Calculated properties

r2SCAN, by a search for non-collinear orders gives YMnSi in P4/nmm a net moment with spins free to turn of 0.00 μB per formula unit.
r2SCAN, by a search for non-collinear orders gives FeCr$_3$S$_6$ in P$\bar{1}$ a net moment with spins free to turn of 4.00 μB per formula unit.
r2SCAN, by a search for non-collinear orders predicts that Mn$_3$Fe$_2$WO$_9$ in P6$_3$cm has a net moment with spins free to turn of 5.00 μB per formula unit.
r2SCAN, by a search for non-collinear orders predicts that SrMnSbF in P4/nmm has a net moment with spins free to turn of 0.00 μB per formula unit.
r2SCAN, by a search for non-collinear orders predicts that NaMnInS$_3$ in R3m has a net moment with spins free to turn of 0.00 μB per formula unit.
r2SCAN, by a search for non-collinear orders predicts that Ir$_2$MnAl in Pm$\bar{3}$m has a net moment with spins free to turn of 0.00 μB per formula unit.
r2SCAN, by a search for non-collinear orders predicts that SrCoOS in P63mc has a net moment with spins free to turn of 0.00 μB per formula unit.
r2SCAN, by a search for non-collinear orders predicts that inverse spinel CuFe$_2$O$_4$ in Imma has a net moment with spins free to turn of 1.00 μB per formula unit.
r2SCAN, by a search for non-collinear orders predicts that Al$_2$Cr$_2$S$_5$ in P1 has a net moment with spins free to turn of 0.00 μB per formula unit.
r2SCAN, by a search for non-collinear orders predicts that CdMn$_3$S$_4$ in Cmmm has a net moment with spins free to turn of 0.00 μB per formula unit.
r2SCAN, by a search for non-collinear orders gives TlCrSe2 in R-3m a net moment with spins free to turn of 3.01 μB per formula unit.
r2SCAN, by a search for non-collinear orders gives L12 Mn$_3$Ir a net moment with spins free to turn of 0.00 μB per formula unit.